Calculated properties

ωB97M-V//ωB97X-D3(BJ) run on I⁻ production by DEA to gas-phase SnH2I2 with SnH2I as the neutral fragment (remark: not checked against measurements) finished: thermodynamic threshold (T = 0 K) = -0.36 eV
rev-vdW-DF2 run on dissociation of adsorbed N(CH3)2 into adsorbed CH3NCH2 and H on Ru(0001) finished: C-H separation at the saddle point for the dissociating bond = 1.50 angstrom, absolute value of the transition-state imaginary frequency, frozen slab = 859 cm⁻¹, net charge on the adsorbate at the saddle point (Bader partitioning) = -0.38 e, ZPE difference between transition state and initial state = -0.13 eV